{"compound": "YPd2Si2", "space_group": "I4/mmm", "system": "(100) surface, 6.1 Å film", "method": "DFT-r2SCAN", "average DOS within approximately ±0.2 eV of the Fermi level [states/eV per atom]": 0.615}
{"compound": "La-Ga-Al compound LaGa2Al4", "space_group": "Cmmm, #65", "system": "(100) face, 8.5-Å-thick slab", "method": "DFT-HSE06", "average DOS within approximately ±0.2 eV of the Fermi level [states/eV per atom]": 0.385}
{"compound": "MnSnSb2O8", "space_group": "Cmmm", "system": "(010) surface, 6.8 Å film", "method": "DFT-r2SCAN", "remark": "not the ground state", "average DOS within approximately ±0.2 eV of the Fermi level [states/eV per atom]": 0.138, "spin polarisation near the Fermi level [%]": 85.81, "largest on-site spin moment [μB]": 4.274}
{"compound": "Sc7Rh2Se2 (scandium rhodium selenide)", "space_group": "Imm2, #44", "system": "(010) face, 21.0-Å-thick slab", "method": "r2SCAN+SOC", "average DOS within approximately ±0.2 eV of the Fermi level [states/eV per atom]": 0.799}